DFT results

formula	space group	theory	CIE 1976 lightness	a* value	CIE 1976 b* coordinate	C*
Hf4Rh12P	Im-3m, cubic	r2SCAN meta-GGA	78	-3	-3	4
V2WPd	Cmmm	r2SCAN meta-GGA	82	-1	2	2
La4RhIr2	C2/m, monoclinic	r2SCAN meta-GGA	72	1	0.00	1
Ca3ScIn4	P4/mmm, tetragonal	r2SCAN meta-GGA	81	-1	2	2
LaAg3In2	C2/m, monoclinic	r2SCAN meta-GGA	83	1	4	4
TaNbWMo3	P2_1/m, monoclinic	r2SCAN meta-GGA	81	2	0.00	2
Pt3Cu4Au2	C2/m, monoclinic	r2SCAN meta-GGA	83	0.00	6	6
UFe2Si2	I4/mmm, tetragonal	r2SCAN meta-GGA	76	-1	5	5
SrSn2	P-3m1	r2SCAN meta-GGA	77	-1	0.00	1
Y4AuInO	Cmcm, orthorhombic	r2SCAN meta-GGA	77	0.00	6	6
Sc3Se3S	I4_132, cubic	r2SCAN meta-GGA	62	-9	-1	9
Ca2LaZn6	P6/mmm, hexagonal	r2SCAN meta-GGA	87	3	4	6
LaNiP	P6_3/mmc, hexagonal	r2SCAN meta-GGA	71	0.00	1	1
Ta2Be3Al	P6_3/mmc, hexagonal	r2SCAN meta-GGA	77	2	-1	2
ScZrZn6	P-6m2, hexagonal	r2SCAN meta-GGA	78	0.00	4	4
ScRh4PdGa2	P4/mmm, tetragonal	r2SCAN meta-GGA	78	1	0.00	1
ScZr2Ir3	P4/mmm, tetragonal	r2SCAN meta-GGA	72	13	5	13
Mg2AgAu3	P4/mmm	r2SCAN meta-GGA	94	0.00	3	3
Ca2AgZn4Ge3	P-4m2, tetragonal	r2SCAN meta-GGA	75	-1	-4	5
VMn2B4	Immm	r2SCAN meta-GGA	78	-2	5	5
LaAg6Zn2	P4/mmm, tetragonal	r2SCAN meta-GGA	89	1	3	3
Zr2IrPt5	Pbam	r2SCAN meta-GGA	78	0.00	-4	4
La2Ni3AuSb4	P-4m2, tetragonal	r2SCAN meta-GGA	76	1	5	5
LaYAuZn	P4mm, tetragonal	r2SCAN meta-GGA	78	3	-3	4
Pd5InAs	P4/mmm, tetragonal	r2SCAN meta-GGA	85	-3	6	6
La6CSe3S2	C2/m, monoclinic	r2SCAN+rVV10	46	6	-5	8
PaRu3H	Pm-3m, cubic	r2SCAN meta-GGA	79	0.00	10	10
manganese gallium nitride (Mn3GaN)	Pm-3m, cubic	r2SCAN meta-GGA	72	2	0.00	2
Ti5Pt2C3	R-3m	r2SCAN meta-GGA	76	1	4	4
BaCuAgSb2	I-4m2	r2SCAN+rVV10	75	1	0.00	1
AgAu2In2	Pmmn, orthorhombic	r2SCAN meta-GGA	85	2	3	4
ScZrSe2	Imm2, orthorhombic	r2SCAN meta-GGA	69	0.00	9	9